Calculated properties

Task: estimate the SevenNet-0 (machine-learned potential) result for RhAgCuIn in Pmmm.
Answer: bulk modulus B 125 GPa